Calculated properties

DFT (PBEsol) gives BaCaScTaO6 [No. 216] a mean atomic volume of 13.3 Å3/atom. HISS predicts that MoPt3 [I4/mmm] has a mean atomic volume of 14.8 Å3/atom. HSE06 hybrid DFT gives Ba2RhVO6 [No. 225] a mean atomic volume of 12.2 Å3/atom. DFT (PBEsol) gives CuInSiS4 [I-4] (+1% biaxial strain in the (001) plane) a mean atomic volume of 21.3 Å3/atom. PET-OMat-S (machine-learned potential) predicts that CsSrBr3 [Pnma] has a mean atomic volume of 41.3 Å3/atom. HSE06+D3(BJ) gives ordered Al0.25In0.75OCl [No. 42] a mean atomic volume of 17.9 Å3/atom. r2SCAN meta-GGA gives ordered K1.5Na0.5N2I [No. 8] a mean atomic volume of 27.1 Å3/atom. HSE06 hybrid DFT predicts that InBiTe2 [No. 166] has a mean atomic volume of 33.7 Å3/atom.